First-principles data

Mn substituting for Si at the coherent interface of C54 TiSi2(001) with O-terminated α-quartz SiO2(0001), one solute atom per 0.59 nm², matched at 1:1 surface cells, rotated by 0.1°, SiO2 strained by -2.9% and -3.4%, with a the shortest axis and c the longest by DFT-r2SCAN (remark: not checked against measurements; an idealized interface, with no sites tried inside the SiO2; may depend strongly on the coverage; the host has moments that may be an artifact; the conductor would break within itself first; the fracture surfaces are metastable; the bare oxygen-rich face may have a lower form) => free-surface segregation energy from a substitutional site in bulk TiSi2 (negative if bound) (solute on the TiSi2 fracture surface) -1.39 eV